{"compound": "monoclinic Au5Ta", "space_group": "C2/m", "system": "at 9 gigapascals", "method": "r2SCAN", "calculated band gap [eV]": 0.00}
{"compound": "orthorhombic ordered In0.75Al0.25P0.5Sb0.5", "space_group": "Pmm2", "method": "LDA", "calculated band gap [eV]": 0.00}
{"compound": "hexagonal SnTa", "space_group": "P6/mmm", "method": "HSE06", "calculated band gap [eV]": 0.00}
{"compound": "monoclinic Cd2P2O7", "space_group": "C2/m", "method": "HSE06", "calculated band gap [eV]": 4.89}
{"compound": "BeGaAlSe4", "space_group": "I-4", "system": "-1.6% biaxial strain in the (001) plane", "method": "PBEsol", "calculated band gap [eV]": 1.78}
{"compound": "monoclinic ordered Ga0.5Al0.5BN2", "space_group": "Cm", "system": "-0.8% equibiaxial strain in (100)", "method": "r2SCAN", "calculated band gap [eV]": 4.45}
{"compound": "NbMoSi2C4", "space_group": "P3m1", "system": "at 4 GPa", "method": "HSE06", "calculated band gap [eV]": 0.00}
{"compound": "trigonal Pt2TaS3Se3", "space_group": "P3m1", "system": "uniaxial [1-100] strain of -1.6%", "method": "LDA", "calculated band gap [eV]": 0.00}